First-principles data

vanadium pentasulfide (V2S5) (Fdd2) / r²SCAN / TDDFT reflectance at 58.4 nm: 6.9 % / TDDFT reflectance at 30.4 nm: 0.05 % / absorption length at 58.4 nm (TDDFT): 17.3 nm / absorption length at 30.4 nm (TDDFT): 184.1 nm
MoOs3B4 (P-6m2) / r²SCAN / TDDFT reflectance at 58.4 nm: 43.6 % / TDDFT reflectance at 30.4 nm: 1.16 % / absorption length at 58.4 nm (TDDFT): 4.6 nm / absorption length at 30.4 nm (TDDFT): 18.4 nm
NbRuB (Pmma) / r²SCAN / TDDFT reflectance at 58.4 nm: 30.9 % / TDDFT reflectance at 30.4 nm: 3.16 % / absorption length at 58.4 nm (TDDFT): 5.9 nm / absorption length at 30.4 nm (TDDFT): 7.9 nm